DFT results

Compound & Symmetry & Theory & Remark & Result \\
\hline
tetragonal ScAu₅Si & P4/mmm, no. 123 & DFT (PBEsol) & - & resistivity at 300 K 16.8 μΩ cm \\
rhombohedral CdHgZn₅S₇ & R3m, no. 160 & DFT (PBEsol) & - & hole mass (harmonic mean over directions) 0.468 m_e \\
LaAlGe & P-6m2 & DFT-LDA & doubtful & mean Fermi velocity 3.633 10⁵ m/s \\
rhombohedral ordered Pd₃Te₁.₅Se₀.₅ & R3, no. 146 & DFT (PBEsol) & - & volume 20.2 Å³/atom \\